Fe2Si (diiron silicide) (space group P-3m1, #164), uniaxial strain ∥ [0001]: -1.6%
functional: PBEsol
lattice parameter along the a axis: 3.899 Å
unit-cell edge length c: 4.701 Å
ρ: 7.501 g/cc
average nearest-neighbour interatomic distance: 2.343 Å
min. Fe–1NN distance: 2.339 Å
maximum distance from Fe to its first-shell neighbors: 2.404 Å
experiment: unstrained Fe2Si (hexagonal, P-3m1): a = 4.052 Å; unstrained Fe2Si (phase not stated): density 7 g/cm³

YPt2B2C (yttrium platinum borocarbide) (space group I4/mmm, #139)
functional: r2SCAN
volume: 13 A^3/atom